a (100)-oriented VWN₂ surface in Imm2 (8.4 Å thin film) was studied in r²SCAN+SOC (remark: doubtful: it includes the strain energy of another functional's geometry), where its surface energy γ equals 2.77 J m⁻².
a (11-20)-oriented InAlO₃ surface in R3c (10.3 Å thin film) was studied in rev-vdW-DF2, where its conduction band minimum below the vacuum level equals 5.01 eV.
Within PBE, the (100) surface of GeSc2Te4 in I-4m2 (8.9 Å film) is found to have a conduction band minimum below the vacuum level of 4.16 eV.
Within PBEsol, a sheet of CoNiO₄ in P2/m (2-layer) is found to have an electronic DOS in a window of about ±0.2 eV centered on the Fermi energy of 0.484 states/eV per atom, a spin polarization P close to the Fermi level of -79.33 % and a maximum local spin moment of 0.738 μ_B.
A sheet of HfZrVSe₆ was studied in MACE-MPA-0 (machine-learned potential), where its formation energy equals -1.09 eV atom⁻¹.
TaWTe4 in P-6m2 was studied in LDA (VWN), where its electronic DOS in a window of about ±0.4 eV centered on the Fermi energy equals 0.450 states/eV per atom.
Within optB86b-vdW, a (010)-oriented Mg₂SnS₃ surface in Immm (11.0 Å thin film) is found to have a conduction band minimum below the vacuum level of 2.82 eV.
Within rev-vdW-DF2, a sheet of NbWS₄ in Cm (1L) is found to have a vacuum work function of 6.11 eV.
Si3GeCSn in Cm was studied in r²SCAN, where its atomic volume equals 18.9 Å^3/atom.
The (0001) surface of Ti in P6/mmm (9.3 Å film) was studied in PBEsol, where its electronic DOS in a window of about ±0.2 eV centered on the Fermi energy equals 1.081 states/eV per atom.
Within PBE+U, Cd₃Zn₂S₃Se₂ in R3m is found to have a calculated minimum direct energy gap of 0.829 eV.
a (111)-oriented vacancy-ordered double perovskite cesium hexachlorostannate surface in Fm-3m (12.4 Å thin film) was studied in PBE, where its conduction band minimum below the vacuum level equals 4.15 eV.
LiAg₂In₂ in R-3m was studied in PBE, where its electronic DOS in a window of about ±0.4 eV centered on the Fermi energy equals 0.268 states/eV per atom.
Within PBE+D3(BJ), a sheet of arsenic triselenide in C2/m (2-layer) (remark: doubtful: the k-points may have missed a band edge, or a crossing of bands) is found to have a VBM depth below vacuum of 5.17 eV.
Within PBEsol, a (100)-oriented Sr₂MgB₂O₆ surface in C2/m (4.0 Å thin film) (remark: doubtful: it includes the strain energy of another functional's geometry) is found to have a surface energy γ of 1.08 J m⁻².
Within PBE+D3(BJ), a sheet of Pt4Se5STe2 (remark: doubtful) is found to have a vacuum work function of 4.49 eV.